{"compound": "amorphous SiO2 surface with an OH density of 4.1 nm⁻²", "system": "1,2-ethanedithiol adsorbed, 1.45 nm² of surface per supercell", "method": "transition-state theory on HSE06-D3(BJ)//r2SCAN+rVV10", "remark": "not checked against measurements; one patch of a glass that a learned potential made; the slab has a lower form", "k_B T² d ln k_des/dT for molecular desorption at 250 °C [eV]": 0.91, "log10 k_des (k_des in s⁻¹) for desorption of the intact molecule at 150 °C": 5.7, "log10 k_des (k_des in s⁻¹) for desorption of the intact molecule at 250 °C": 7.8, "log10 k_des (k_des in s⁻¹) for desorption of the intact molecule at 350 °C": 9.1, "log10 k_des (k_des in s⁻¹) for desorption of the intact molecule at 450 °C": 10.1}
{"compound": "pristine Ru(0001)", "system": "RuO4 adsorbed on a full inhibitor layer of pyridine (bound by pyridine → pyridine*; 2.5 per nm²), 1.57 nm² of surface per supercell", "method": "transition-state theory on rev-vdW-DF2//r2SCAN+rVV10", "remark": "not checked against measurements; with estimated vibrations", "k_B T² d ln k_des/dT for molecular desorption at 250 °C [eV]": 2.31, "log10 k_des (k_des in s⁻¹) for desorption of the intact molecule at 150 °C": -9.8, "log10 k_des (k_des in s⁻¹) for desorption of the intact molecule at 250 °C": -4.5, "log10 k_des (k_des in s⁻¹) for desorption of the intact molecule at 350 °C": -0.9}
{"compound": "bare W(110)", "system": "MoCl5 adsorbed on a full inhibitor layer of thiophene (bound by thiophene → C4H4S*; 2.7 per nm²), less one molecule per cell,, 1.48 nm² cell", "method": "transition-state theory on rev-vdW-DF2//r2SCAN+rVV10", "remark": "not checked against measurements; with estimated vibrations", "k_B T² d ln k_des/dT for molecular desorption at 400 °C [eV]": 3.95, "log10 k_des (k_des in s⁻¹) for desorption of the intact molecule at 250 °C": -19.4, "log10 k_des (k_des in s⁻¹) for desorption of the intact molecule at 400 °C": -10.9, "log10 k_des (k_des in s⁻¹) for desorption of the intact molecule at 550 °C": -5.5}
{"compound": "NH2/NH-terminated amorphous Si3N4 (4.3 NH2/nm², 4.3 NH/nm²)", "system": "bis(2,4-dimethylpentadienyl)ruthenium adsorbed on a full inhibitor layer of acetylacetone (enol) (bound by Hacac + NH2* → C5H7O2* + NH3; 3.4 per nm²), less one molecule per cell,, 1.16 nm² of surface per supercell", "method": "transition-state theory on optB88-vdW//r2SCAN+rVV10", "remark": "not checked against measurements; one patch of a glass that a learned potential made; the slab has a lower form; with estimated vibrations", "k_B T² d ln k_des/dT for molecular desorption at 250 °C [eV]": 1.06, "log10 k_des (k_des in s⁻¹) for desorption of the intact molecule at 150 °C": 6.2, "log10 k_des (k_des in s⁻¹) for desorption of the intact molecule at 250 °C": 8.7, "log10 k_des (k_des in s⁻¹) for desorption of the intact molecule at 350 °C": 10.3}